First-principles data

r2SCAN predicts that tetragonal CdTiN2 (space group I-42d) (remark: without LO-TO splitting) has a maximum zone-center phonon frequency (no LO-TO splitting) of 795 cm-1.
MACE-MPA-0 (machine-learned potential) predicts that cubic LiLaNiSi (space group F-43m) (remark: doubtful: the cell is unstable against strain in DFT) has a longitudinal wave velocity of the polycrystalline aggregate of 4.581 km/s, a transverse elastic wave velocity in the polycrystal of 1.985 km/s and an elastic-constant Debye temperature T_D of 258.6 K.
GAM predicts that tetragonal Tl2NaSbO4 (space group I-4) has a min. optical phonon freq. at Γ (imag. as negative) of -25.47 cm-1, an average electronic part of the relative permittivity of 4.213 and a direction-averaged n(0) of 2.053.
MS1 predicts that monoclinic Sc4ZrO (space group C2/c) has an average DOS within approximately ±0.4 eV of the Fermi level of 1.035 states/eV per atom.